Q: What does PET-OMAD-S (machine-learned potential) give for Hf₂ZrTiO₈ in P-4m2, no. 115 ((001) in-plane biaxial strain of +1.6%)?
A: The volume per atom is 13.4 Å³/atom.

Q: What does PET-OMat-S (machine-learned potential) give for Fe5Co2Ni3 in P2/m?
A: The volume per atom is 11.2 Å³/atom.

Task: estimate the LDA result for Si₇C₆Ge in Imm2, no. 44 (under uniaxial strain of +0.8% in the [001] direction).
Answer: DOS within ~0.4 eV of EF 0.073 states/eV per atom

Q: What does r2SCAN give for HfN in Fm-3m (on the lattice of NbN)?
A: The DOS within ~0.2 eV of EF is 0.272 states/eV per atom.

Q: What does PBE give for ScZrVMn in Pmmm, no. 47 (shear strain of +6.75% between the [100] and [010] directions) (remark: not the ground state)?
A: The calculated energy band gap is 0.00 eV.

Task: estimate the MACE-MPA-0+D3(BJ) (machine-learned potential) result for WSSe in P-6m2, no. 187 (P-6m2 chemical order, 35% hetero-pairs).
Answer: ΔE vs. P3m1 order 2.386 meV/atom

Q: What does PBEsol give for Pb2ZrSnO6 in I4/m?
A: The volume per atom is 13.6 Å³/atom.

Task: estimate the PBE result for Nb3VCN3 in Pmm2.
Answer: formation energy per atom -0.89 eV per atom

Task: estimate the SCAN result for Cd₄Se₃Te in Cm, no. 8 (shear strain of +3.38% between the [010] and [100] directions).
Answer: calculated energy band gap 0.67 eV

Task: estimate the SevenNet-l3i5 (machine-learned potential) result for LiSbOSe in R3m, no. 160.
Answer: volume per atom 17.8 Å³/atom

Q: What does PBE give for CdS in P63/mmc?
A: The formation energy per atom is -0.46 eV per atom.
In the lab, CdS (hexagonal, P63mc) shows a formation enthalpy of -161.9 kJ/mol, or -0.839 eV/atom.

Task: estimate the PBE result for Re₃MoO₁₂ in P4/mmm, no. 123.
Answer: DOS within ~0.4 eV of EF 0.193 states/eV per atom

Task: estimate the r2SCAN result for La2TiScO6 in P4/mmm.
Answer: calculated energy band gap 0.00 eV

Task: estimate the r2SCAN result for WCrO6 in P21.
Answer: formation energy per atom -1.84 eV per atom

Q: What does PBEsol give for C15 CaAl₂ in Fd-3m, no. 227?
A: The a-axis length is 7.949 Å, the density is 2.487 g/cm^3, the average distance from each atom to its closest neighbor is 2.972 Å, the distance from aluminum to the closest atom in its first coordination shell is 2.810 Å and the first-shell Al bond distance (max.) is 2.810 Å.
Measurements on it find a = 8.04 Å (C15 (Cu2Mg type), diffraction) and a density of 2.405 g/cm³ (X-ray density).

Q: What does GFN1-xTB (tight binding) give for SiGe in P3m1, no. 156?
A: The K0 is 76 GPa.

Q: What does PBE+D3(BJ) give for SnSSe in Cm, no. 8 ((001) in-plane biaxial strain of -1%) (remark: doubtful: the k-points may have missed a band edge, or a crossing of bands)?
A: The electron effective mass m* is 0.31 mₑ.

Q: What does r2SCAN give for InAlPAs in R3m, no. 160?
A: The formation energy per atom is -0.50 eV per atom.

Q: What does PBE give for Mg₂ZnO₃ in P-3m1, no. 164?
A: The volume per atom is 9.8 Å³/atom.

Q: What does MACE-MPA-0 (machine-learned potential) give for Mn₆InGaN₂ in P4/mmm, no. 123 ((001) in-plane biaxial strain of -3%)?
A: The volume per atom is 11.3 Å³/atom.

Task: estimate the PBE result for V₂RuCoSi₂ in Pmn2₁, no. 31 (shear strain of +1.2% between the [010] and [001] directions).
Answer: DOS within ~0.4 eV of EF 0.921 states/eV per atom, E_strain 0.582 meV/atom and shearing stress (τ) 1.212 GPa

Q: What does revTPSS give for RuNiCu in I4mm, no. 107?
A: The calculated energy band gap is 0.00 eV.

Q: What does PBEsol give for LiNbS₃ in R3c, no. 161?
A: The volume per atom is 18.7 Å³/atom.

Q: What does PBEsol give for HfTa₃ in P-6m2, no. 187?
A: The volume per atom is 18.8 Å³/atom.

Task: estimate the PBE+D3 result for zinc-blende BP in F-43m (-1.5% uniaxial strain along [111], other dimensions held).
Answer: E_strain 3.337 meV/atom and uniaxial normal stress (compression negative) -6.114 GPa

Task: estimate the PBEsol result for CoFe in Cmmm, no. 65.
Answer: formation energy per atom 0.00 eV per atom

Q: What does MS2 give for HfSnSi₂O₈ in I-4m2, no. 119 (remark: doubtful: it includes the strain energy of another functional's geometry)?
A: The formation energy per atom is -2.83 eV per atom.

Q: What does MACE-MPA-0 (machine-learned potential) give for Sn₂PbSiO₈ in I-4m2, no. 119?
A: The formation energy per atom is -1.63 eV per atom.

Task: estimate the r2SCAN+rVV10 result for TaW₂MoS₈ in P-6m2, no. 187 ((0001) biaxial strain, ε∥ = +1%, ε⊥ = 0).
Answer: DOS within ~0.4 eV of EF 0.167 states/eV per atom

Q: What does HSEsol give for Na₄Mn₄PAs₃ in Pmm2, no. 25 (nonmagnetic calculation)?
A: The calculated energy band gap is 0.00 eV.

Task: estimate the PBE+U result for layered Li₂MnO₃ (under uniaxial strain of -0.8% in the [010] direction) (remark: doubtful).
Answer: harmonic average of the effective mass of holes over crystal directions 1.953 mₑ

Task: estimate the PBE result for TiSiC₂ in R3m, no. 160.
Answer: calculated energy band gap 1.28 eV